First-principles data

When a Si DB backed by three O atoms near the Si0.75Ge0.25(110)/SiO2 interface, Si0.75Ge0.25 strained to Si (4.3 Å into the amorphous SiO2 from interface 2, total charge 0, reaction: Si-H + HF → Si-F + H2) is calculated with r2SCAN + harmonic transition-state theory (remark: one path at one site in one model; the products have a lower arrangement; only H's modes are counted; no tunnelling; not checked against measurements), the hydrogen-to-deuterium isotope effect on the backward reaction rate at 125 °C is 1.6 and the hydrogen-to-deuterium isotope effect on the backward reaction rate at 400 °C is 1.8.